Crystal & Space group & Functional & Remark & Rh$_2$Al$_2$Si–Rh$_2$Al$_2$Ge mixing energy (P$\bar{3}$m1 endmembers as reference) [meV/atom] \\
\hline
rhombohedral Al$_6$Rh$_6$Si$_2$Ge & #148 & r²SCAN+D3(BJ)-ATM & doubtful: it includes the strain energy of another functional's geometry & 1.183 \\